Compound	Symmetry	Theory	Result
silver tin diselenide	P4/mmm	DFT (r2SCAN)	position of the reflectivity dip 650 nm; reflectivity at the bottom of the spectral dip 30 %
GdTiGe	P4/nmm	DFT (r2SCAN)	real part of the dielectric function at 633 nm 7.8; imaginary dielectric function ε2(633 nm) 16
MgAl2	P63/mmc	DFT (r2SCAN)	NN Al–Al separation 2.64 Å; NN Mg–Al separation 3.13 Å
C4H4ClN3	P21/c	r2SCAN+rVV10	per-atom electron population of the occupied Cl(3p) states 5.1; centroid of the occupied Cl 3p PDOS (E_VBM = 0) -3.23 eV
Sr3Rh3Sn	Cmcm	DFT (r2SCAN)	per-atom electron population of the occupied Rh(4d) states 8.7; centroid of the occupied Rh 4d PDOS (EF = 0) -1.93 eV; per-atom electron population of the occupied Sn(5s) states 1.5; centroid of the occupied Sn 5s PDOS (EF = 0) -7.80 eV; per-atom electron population of the occupied Sn(5p) states 3.0; centroid of the occupied Sn 5p PDOS (EF = 0) -2.82 eV
Sr2(O2)F2	C2/m	DFT (r2SCAN)	dE_g/dP 5.3 meV/GPa; computed hydrostatic deformation potential of the gap (dE_g/dlnV) -0.40 eV; computed V(∂Eg^dir/∂V) -0.75 eV; modulus of hydrostatic compression 76.2 GPa
Ti2CoNi	Amm2	DFT (r2SCAN)	Ti 3d contribution to N(EF) in states per eV per Ti atom 0.98; Co 3d contribution to N(EF) in states per eV per Co atom 0.39; Ni 3d contribution to N(EF) in states per eV per Ni atom 0.29
Ca2Pt4ZnGe3	P-4m2	DFT (r2SCAN)	mean Ca Bader volume 13.5 Å^3; mean Pt Bader volume 24.3 Å^3; mean Zn Bader volume 13.4 Å^3; mean Ge Bader volume 16.2 Å^3
Zr2RhAl	Amm2	DFT (r2SCAN)	reflectance at 450 nm 52 %; reflectance at 550 nm 56 %; reflectance at 633 nm 62 %; reflectance at 650 nm 62 %
Mg3Rh2Pt	Cmmm	DFT (r2SCAN)	density of states at the Fermi level 0.38 per eV per atom
Rb2U(PO4)2	P-3	r2SCAN+U	average Bader charge of Rb 0.90 e; average Bader charge of U 2.79 e; average Bader charge of P 3.87 e; average Bader charge of O -1.54 e
Sn4SbTe2S	P2/m	r2SCAN+rVV10	mean Sn Bader volume 24.6 Å^3; mean Sb Bader volume 32.2 Å^3; mean Te Bader volume 35.8 Å^3; mean S Bader volume 27.3 Å^3
FeNi	C2/m	DFT (r2SCAN)	ε2 at 0.5 eV excluding the intraband (Drude) term 32; ε2 at 0.75 eV excluding the intraband (Drude) term 25; ε2 at 1 eV excluding the intraband (Drude) term 25; ε2 at 1.25 eV excluding the intraband (Drude) term 20; ε2 at 1.5 eV excluding the intraband (Drude) term 25; ε2 at 2 eV excluding the intraband (Drude) term 23
WFeCo	Imma	DFT (r2SCAN)	size of the spin moment per iron atom with spin-orbit interaction included 2.53 μ_B; size of the spin moment per cobalt atom with spin-orbit interaction included 1.67 μ_B; total ms (with SOC) 4.04 μB per formula unit
YAgW2O8	P-1	r2SCAN with spin–orbit coupling	valence-band spin splitting 0.00 meV; k-linear spin-splitting coefficient of the valence band 0.00 eV Å; SOC-induced conduction-band spin splitting 0.00 meV; coefficient α of the linear-in-k spin splitting in the conduction band 0.00 eV Å
Au3SnBi3	R-3	r2SCAN+rVV10	mean Au Bader volume 25.1 Å^3; mean Sn Bader volume 22.4 Å^3; mean Bi Bader volume 28.3 Å^3